First-principles data

* Ho2NiSi [P21/m]: isotropic Eliashberg theory in r²SCAN superconducting critical temperature T_c from the isotropic Eliashberg equations 0.0 K
* BaIn5 [No. 191]: isotropic Eliashberg theory in PBEsol superconducting critical temperature T_c from the isotropic Eliashberg equations 3.6 K
* BaIn [No. 63]: isotropic Eliashberg theory in r²SCAN superconducting critical temperature T_c from the isotropic Eliashberg equations 0.0 K
* rock-salt vanadium carbide: isotropic Eliashberg theory in PBEsol superconducting critical temperature T_c from the isotropic Eliashberg equations 14.4 K; vs lab value: superconducting temperature 3.2 K (NaCl type, after C+ ion implantation)